Calculated properties

Calculations on a Ga substitutional on Au (GaAu) in CaPd2Au4 (space group #139) (site fraction 1/16) with r2SCAN meta-GGA yield a density of states within about 0.4 eV of the Fermi level of 0.316 states/eV per atom.
With GGA-PBEsol, we obtain for the (100) surface of TiAl8 (space group I4/mmm) (8.6 Å film) a calculated band gap of 0.00 eV.
Calculations on KIrSe2 (11-20) (space group #166) (7.7 Å thick film) with TASK yield an ionization potential of 3.38 eV.
Calculations on an As substitutional on Ge (AsGe) (site 2 of 6) in Ge6Si5C (space group #6) (site fraction 1/12) with r2SCAN+SOC yield a density of states within about 0.4 eV of the Fermi level of 0.124 states/eV per atom.